Simulation summary

Y8GaAl2 [P-1], neutral Y vacancy (next to 3 Al, 1 Ga and 7 Y), 33-atom cell
functional: mBEEF
DOS near EF (about ±0.4 eV): 0.957 states/eV per atom

S3 Sc1 U1 [No. 63]
functional: N12
DOS near EF (about ±0.4 eV): 0.936 states/eV per atom
spin polarization near the Fermi level: 80.29 %
maximum local spin moment: 2.408 μB

Cu1 Lu1 O3 [No. 167]
functional: DFT (r2SCAN)
DOS near EF (about ±0.4 eV): 0.259 states/eV per atom

manganese(II) nitride [No. 123], Cu_Mn (5-fold site), 1 in every 24 substituted
functional: DFT-PBEsol
DOS near EF (about ±0.4 eV): 0.625 states/eV per atom
spin polarization near the Fermi level: 5.18 %
total magnetization of the cell: 2.787 μB
maximum local spin moment: 2.695 μB

rock-salt ScS [Fm-3m], Nb substituting for Sc, 1 in 16
functional: optB88-vdW
DOS near EF (about ±0.4 eV): 0.605 states/eV per atom

rubidium copper trifluoride [No. 65]
functional: DFT (r2SCAN)
DOS near EF (about ±0.4 eV): 0.285 states/eV per atom

C1 N2 Ti1 Zr2 [No. 156]
functional: DFT (r2SCAN)
DOS near EF (about ±0.4 eV): 0.321 states/eV per atom

Hf3Si2 [P4/mbm]
functional: HSE12s
DOS near EF (about ±0.4 eV): 0.533 states/eV per atom

Cr4CoIr3C2 [Cm]
functional: DFT-PBEsol
DOS near EF (about ±0.4 eV): 0.907 states/eV per atom
spin polarization near the Fermi level: -0.38 %
energy relative to the composition-weighted average of Cr₂Ir₂C and Cr₂Co₂C in their R3̄m forms: -6.203 meV per atom

Ba2 Ga1 Mg2 [No. 2], Cd_Ga, 1 in every 6 substituted
functional: DFT-PBEsol
DOS near EF (about ±0.4 eV): 0.741 states/eV per atom

Co1 In5 Yb1 [No. 123], neutral v_In (12-fold site), 28-atom simulation cell
functional: TM
remark: doubtful
DOS near EF (about ±0.4 eV): 0.569 states/eV per atom

Ca1 Ni4 Si6 [No. 121], Sb_Si (8-fold site), 1 in every 18 substituted
functional: hybrid DFT (HSE06)
DOS near EF (about ±0.4 eV): 0.260 states/eV per atom

Sn1 Te8 Zr3 [No. 186], neutral Zrᵢ, 24-atom simulation cell
functional: vdW-DF-cx
DOS near EF (about ±0.4 eV): 0.412 states/eV per atom

Ga4N3As [Pmn21]
functional: DFT-PBEsol
remark: doubtful
DOS near EF (about ±0.4 eV): 0.159 states/eV per atom

niobium monosulfide [No. 164], I_S, 1 in every 18 substituted
functional: DFT (r2SCAN)
DOS near EF (about ±0.4 eV): 0.611 states/eV per atom

B8 Fe1 Mn1 [No. 10]
functional: DFT (LDA)
DOS near EF (about ±0.4 eV): 0.287 states/eV per atom
spin polarization near the Fermi level: -2.13 %
maximum local spin moment: 0.428 μB